MnFe3N4 (space group Pc) was studied in r2SCAN, where its average volume per atom equals 9.4 Å3/atom.
Within PBEsol, HfTe (space group P63/mmc) is found to have an average volume per atom of 22.5 Å3/atom.
Within GAM, Cs2RbHg12As9 (cesium rubidium mercury arsenide) (space group Cmmm) (remark: doubtful: it includes the strain energy of another functional's geometry) is found to have an enthalpy of formation of 0.31 eV atom⁻¹.
Within PBEsol, intermetallic Ta2Ni2AlIn (space group P-4m2) (on the lattice of Ta2Pt2AlIn) is found to have a B0 of 83 GPa.